Computed values

With r²SCAN, we obtain for the (100) Al2Mn3B2 surface (space group Cmmm) (slab thickness = 5.7 Å) a WF of 4.2 eV. Calculations on zinc silicon arsenide (space group Ama2) with SevenNet-l3i5 (machine-learned potential) yield an average volume per atom of 22 Å³/atom. Calculations on Ag substituting for Nb in InNbO4 (space group P2/c) (1 in 4) with r²SCAN yield a computed max. energy gap near E_F of 2.302 eV and a computed ε(lowest unoccupied) − ε(highest occupied) of 0.985 eV. Calculations on an indium-for-aluminum substitution (In_Al) in AlTa5Si2 (space group Fmmm) (on 1 of 4 sublattice sites) with HSE06 yield a density of states within about 0.4 eV of the Fermi energy of 0.212 states/eV per atom.